DFT results

Within HSE06 on r²SCAN geometries, a Zn atom (bonded to 4 O; 3.78 Å from the defect) at interstitial H (charge -1; as H on metal; nearest metals Zn at 1.7 Å, Ga at 1.8 Å, Zn at 2.7 Å, Ga at 2.9 Å and Zn at 3.0 Å) in InGaZnO4 in the amorphous state (remark: such values missed their lab check; a learned potential made the glass; usually not the lowest form at this charge) is found to have a ⁶⁷Zn quadrupolar coupling constant C_Q of -21.0 MHz.